Task: estimate the DFT (r2SCAN) result for intermetallic Sc<sub>2</sub>CuAgSn<sub>2</sub> (space group P-4m2, no. 115).
Answer: V/N 21 Å3/atom

Q: What does r2SCAN+rVV10 give for tungsten rhenium osmium arsenide (WRe<sub>16</sub>OsAs<sub>42</sub>) (space group Cm, no. 8)?
A: The net magnetization is 0.0 μB/atom.

Q: What does r2SCAN+U give for the wurtzite MnO(21-30) surface?
A: The specific surface energy is 1.1 J/m2.

Task: estimate the RPBE result for a (010)-oriented surface of palladium indium phosphide (Pd<sub>3</sub>In<sub>2</sub>P) (space group Cmcm, no. 63) (remark: on (010), O next to In, H to P).
Answer: RPBE energy barrier for dissociative chemisorption of H<sub>2</sub>O(g) 0.56 eV, ΔE‡(H<sub>2</sub>O* dissociation, RPBE) 0.80 eV, H<sub>2</sub>O dissociation TS energy (RPBE) 0.56 eV and RPBE dissociative adsorption energy of H<sub>2</sub>O (adjacent fragments) -0.10 eV

Q: What does DFT (r2SCAN) give for a (001)-oriented surface of lanthanum cobalt germanide (LaCoGe) (space group P4/nmm, no. 129)?
A: The electron work function is 2.0 eV.

Task: estimate the DFT (r2SCAN) result for PaCo2Al (space group Fm-3m).
Answer: theoretical density 9.78 g/cm3, decomposition energy (negative if stable) 105 meV atom⁻¹, cohesive energy of the solid 5.11 eV per atom and density of states at the Fermi energy 0.37 per eV per atom

Q: What does DFT (r2SCAN) give for the (001) surface of Sc4Zr2Ti3Al19 (space group Pmmm)?
A: The specific surface energy is 1.3 J/m2.

Task: estimate the G₀W₀@r2SCAN result for RuTeS (space group P2<sub>1</sub>3, no. 198) (start: r²SCAN).
Answer: lowest direct E<sub>g</sub>^QP (G0W0 from r2SCAN) 1.06 eV and difference between the direct and fundamental band gaps (G0W0 from r2SCAN) 0.31 eV

Q: What does DFT (r2SCAN) give for nickel arsenide (Ni<sub>3</sub>As<sub>5</sub>) (space group Cmc2<sub>1</sub>, no. 36)?
A: The B<sub>0</sub> is 128 GPa.

Task: estimate the r2SCAN+rVV10 result for strontium bismuth telluride (Sr<sub>9</sub>Bi<sub>2</sub>Te<sub>6</sub>) (space group Cmc2<sub>1</sub>, no. 36).
Answer: V/N 39 Å3/atom

Task: estimate the DFT (r2SCAN) result for Hf15WO32 (space group P1) (remark: the magnetic order is undecided).
Answer: highest magnetic moment on any atom 0.89 μ_B, μ_0M_s 0.04 T and E(lowest non-FM order) − E(FM) 0.0 meV per magnetic atom

Task: estimate the DFT (r2SCAN) result for cobalt hafnium germanide (Co<sub>2</sub>HfGe) (space group P6<sub>3</sub>/mmc, no. 194).
Answer: formation enthalpy -0.4 eV per atom